Compound, Case, Theory, Remark, Result
β-Si3N4(0001) with 6.0 NH2 and 6.0 NH per nm², "reaction N-Hf(NH2)2(NMe2)* + NH3 → N-Hf(NH2)3* + HNMe2 (co-reactant's ligand exchange; following N-H* + Hf(NMe2)4 → N-Hf(NMe2)3* + HNMe2 and then N-Hf(NMe2)3* + NH3 → N-Hf(NH2)(NMe2)2* + HNMe2 and then N-Hf(NH2)(NMe2)2* + NH3 → N-Hf(NH2)2(NMe2)* + HNMe2; the grafted Hf is bonded to one N, one NH and one NH2 of the surface), 1.50 nm² cell", r2SCAN+rVV10, -, interatomic distance of the newly created Hf-N bond in the reaction product 2.03 Å
TiN(111):NH (one NH in each N site of the next layer to grow), "reaction N-H* + HfCl4 → N-HfCl3* + HCl, 0.93 nm² supercell", r2SCAN+rVV10, -, interatomic distance across the newly formed Hf–N bond in the relaxed product 2.11 Å
"GaN(10-10), with one NH2 on each top Ga and one H on each top N", "reaction N-H* + HfCl4 → N-HfCl3* + HCl (first ligand exchange), 0.99 nm² cell", r2SCAN+rVV10, -, interatomic distance of the newly created Hf-N bond in the reaction product 1.95 Å
amorphous HfO₂ with 6.7 OH per 100 Å² of surface, "reaction OH* + BuNH2 → C4H10N* + H2O (BuNH2 = butylamine), 1.19 nm² supercell", r2SCAN+rVV10, one patch of a glass that a learned potential made, interatomic distance across the newly formed Hf–N bond in the relaxed product 2.08 Å
α-cristobalite SiO₂(101) surface with a single-silanol density of 4.9 nm⁻², "reaction O-Hf(NEtMe)3* + Me2NNH2 → O-Hf(NEtMe)2(NHNMe2)* + HNEtMe (co-reactant's ligand exchange; following O-H* + Hf(NEtMe)4 → O-Hf(NEtMe)3* + HNEtMe; the grafted Hf is bonded to one O and one OH of the surface), 1.63 nm² surface cell", r2SCAN+rVV10, -, interatomic distance of the newly created Hf-N bond in the reaction product 2.11 Å; interatomic distance of the newly created H-O bond in the reaction product 0.98 Å
"AlN(10-10), with one NH2 on each top Al and one H on each top N", "reaction N-H* + Hf(NEtMe)4 → N-Hf(NEtMe)3* + HNEtMe (first ligand exchange), 0.93 nm² cell", r2SCAN+rVV10, -, interatomic distance of the newly created Hf-N bond in the reaction product 2.05 Å